Computed values

We ran RPBE//r2SCAN+rVV10 on the etch step (*O)SiF3 + HF(g) → *OH + SiF4(g) (HF breaking the last Si-O back bond; once the site has reacted with 2 HF) on amorphous SiO2 with an OH coverage of 4.1 nm⁻² (initial bond lengths at one Si site: Si–F 1.56, 1.57, 1.57 Å, Si–O 1.60 Å, cell area 1.45 nm²) (remark: r2SCAN+rVV10 missed its lab check on barriers; a lower path may exist; one patch of a glass that a learned potential made; one site of one small amorphous model; the surface is metastable, as it has a lower form) and found that its Ea from the adsorbed state is 1.36 eV.

When the etch step H(g) → H (on its neighbour Si), with the surface's Si-Si parted (the first reaction of H• near the Si-Si back bond of (*GeCl)(*Si)2SiCl) on Si0.5Ge0.5(100)-(2×1) with one Cl per dimer atom (near the site: one Si atom starts bonded to Si at 2.36, Si at 2.36, Si at 2.39, Ge at 2.41 Å, 1.22 nm² cell) is calculated with HSE06-D3(BJ)//r2SCAN+rVV10 (remark: this method missed its lab check on barriers; another bond may react more easily; one random arrangement of the alloy; semilocal DFT tends to lower or remove radicals' barriers; the saddle may be that of another motion), the Ea from the adsorbed state is 0.05 eV, the transition state energy with respect to the separated reactants is 0.02 eV, the reverse barrier is 0.98 eV and the highest overall barrier between any state and a later state on the energy profile is 0.05 eV.

We ran HSE06-D3(BJ)//r2SCAN+rVV10 on the ligand transfer F* + NbCl5 → Cl* + NbFCl4, which hands Cl to a top Al atom (originally bonded to 5 F) on α-AlF3(01-12), five-coordinated site (1.92 nm² supercell) (remark: r2SCAN+rVV10 missed its lab check on barriers; no saddle was found; the ligand ends on another atom) and found that its Ea from the adsorbed state is 1.79 eV.

We ran RPBE//r2SCAN+rVV10 on the reaction Ga(CH3)2* → GaCH3* + CH3* (decomposition of an adsorbed fragment; the group's CH3 moves to a surface Ge atom that is three or more bonds from its site, and its Ga atom bonds to a surface Ge atom that is bonded to its site) at neighbouring atoms of two dimers in one row (Ge-Ga(CH3)2 and Ge-CH3) on otherwise unpassivated Ge(001)-(2×1) (2.56 nm² supercell) (remark: r2SCAN+rVV10 missed its lab check on barriers; a lower path may exist; the surface rearranged as it relaxed) and found that its E_act is 0.71 eV and its reverse barrier is 0.92 eV.